Calculated properties

We ran PET-OMat-S (machine-learned potential) on Cd_{Pd} in Y4Pd2Ag (space group R-3m) (site fraction 1/8) and found that its substitution energy E_sub is 1.31 eV.

When Ag_{Ge} (site 1 of 2) in ST12 germanium (site fraction 1/48) is calculated with DFT-PBEsol, the substitution energy E_sub is 1.62 eV.

We ran WC on Mo_{Zr} (next to 6 Au and 4 Pt) in Zr2PtAu3 (space group P4mm) (site fraction 1/8) (remark: doubtful: it includes the strain energy of another functional's geometry) and found that its substitution energy E_sub is 3.26 eV.

When Sb_{Si} in LaGa2Si2 (space group P-3m1) (site fraction 1/18) is calculated with DFT-r2SCAN, the substitution energy E_sub is -0.18 eV.

When Sb_{S} (4-fold site) in TiVS3 (space group P21/m) (site fraction 1/18) is calculated with DFT (LDA) (remark: doubtful: it includes the strain energy of another functional's geometry), the substitution energy E_sub is 2.76 eV.

We ran r2SCAN+rVV10 on Al substituting for Ge in NiIn2GeO6 (space group R3) (1 in 4) (remark: doubtful: it includes the strain energy of another functional's geometry) and found that its substitution energy E_sub is -2.20 eV.

We ran DFT-PBEsol on Cu substituting for Ta in Ta3Sn (space group Pm-3n) (1 in 24) and found that its substitution energy E_sub is 0.71 eV.

We ran PET-OMat-S (machine-learned potential) on As_{Sn} in Cu4SnSb (space group F-43m) (site fraction 1/4) and found that its substitution energy E_sub is 0.30 eV.

When Ag_{In} in Rh2PtIn (space group I4/mmm) (site fraction 1/8) is calculated with r2SCAN+rVV10+SOC (remark: doubtful: it includes the strain energy of another functional's geometry), the substitution energy E_sub is 1.74 eV.

When Cl_{Te} (site 2 of 4) in GeBi4Te7 (space group P-3m1) (site fraction 1/21) is calculated with r2SCAN+rVV10, the substitution energy E_sub is -0.35 eV.

When Ba substituting for Sr in SrBi2O6 (space group P-31m) (1 in 6) is calculated with optB88-vdW (remark: doubtful: it includes the strain energy of another functional's geometry), the substitution energy E_sub is 0.14 eV.

When Nb_{Al} (site 1 of 2) in D022 tantalum trialuminide (site fraction 1/27) is calculated with DFT-PBEsol, the substitution energy E_sub is 1.02 eV.

We ran r2SCAN+rVV10 on C_{N} (next to 3 Mg and 3 Mo) in MgZnMo2N4 (space group P-3m1) (site fraction 1/16) and found that its substitution energy E_sub is 2.74 eV.

We ran MS-PBEl on Ti substituting for W in D019 WCo3 (space group P63/mmc) (1 in 6) (remark: doubtful: it includes the strain energy of another functional's geometry) and found that its substitution energy E_sub is -1.26 eV.

When Bi_{Pd} in Pd3In (space group Pm-3m) (site fraction 1/24) is calculated with PET-OMat-S (machine-learned potential), the substitution energy E_sub is 0.07 eV.

When Cu substituting for Si in FeSi (space group Pm-3m) (1 in 16) is calculated with DFT-HSE06 (remark: doubtful: it includes the strain energy of another functional's geometry), the substitution energy E_sub is 1.38 eV.

When Zn_{Ga} (site 2 of 3) in Y2IrPd3Ga4 (space group P-4m2) (site fraction 1/12) is calculated with r2SCAN+SOC (remark: doubtful: it includes the strain energy of another functional's geometry), the substitution energy E_sub is 0.35 eV.

We ran r2SCAN+SOC on Mg_{Ca} (15-fold site) in Ca2Ni12P7 (space group P-6) (site fraction 1/4) and found that its substitution energy E_sub is 1.41 eV.

When Re substituting for Sn in chalcopyrite ZnSnAs2 (space group I-42d) (1 in 8) is calculated with DFT-PBEsol, the substitution energy E_sub is 2.62 eV.

When Ga_{Si} in PtSi2 (space group Pnnm) (site fraction 1/16) is calculated with PET-OMat-S (machine-learned potential), the substitution energy E_sub is 0.15 eV.

When Ag_{Mg} in B4 magnesium selenide (site fraction 1/24) is calculated with WC (remark: doubtful: it includes the strain energy of another functional's geometry), the substitution energy E_sub is 3.68 eV.

When Ti_{Zr} in MgZrAu6 (space group C2/m) (site fraction 1/4) is calculated with PET-OMat-S (machine-learned potential), the substitution energy E_sub is 0.72 eV.

We ran MACE-MPA-0 (machine-learned potential) on Ta substituting for Nb (5-fold site) in γ-Nb4N3 (space group I4/mmm) (1 in 20) and found that its substitution energy E_sub is -0.06 eV.

When Se_{N} in Li8N2Te (space group I41md) (site fraction 1/8) is calculated with DFT-PBEsol, the substitution energy E_sub is -0.15 eV.